First-principles data

Within HSE06, CaHgI2 in R-3m is found to have a ΔE$_f$ of -1.39 eV atom⁻¹. La$_6$ZnBi$_2$ in P-62m was studied in r²SCAN, where its ΔE$_f$ equals -0.63 eV atom⁻¹.